Crystal; Space group; System; Functional; Result
tetragonal Cr4Mo; I4/m; (100) surface plane, 9.7 Å thick film; BEEF-vdW; work function 4.50 eV
Sr6S5Se; C2/m; (010) surface, 6.4 Å film; v2-sregTM; electron affinity 2.43 eV
tetragonal CsCl2; I4/mmm; K substituting for Cs, 1 out of 10; HSE; "calculated widest gap near the Fermi level 4.102 eV; calculated gap between filled and empty levels 4.102 eV"
orthorhombic FeV3N; Cmcm; -; SG4; calculated band gap 0.00 eV
CaHOAt; C2/m; -; HSE; calculated band gap 3.43 eV
trigonal Sr7Ba2; P-3m1; (10-10) surface plane, 11.6 Å thick film; MACE-MPA-0 (machine-learned potential); surface energy 0.30 J/m2
FrNa2P; Pmmn; -; GGA-PBEsol; volume 31.7 Å³/atom
tetragonal Cu3NiPt2; I4_1/amd; (001) surface plane, 16.5 Å thick film; GGA-PBEsol; work function 5.38 eV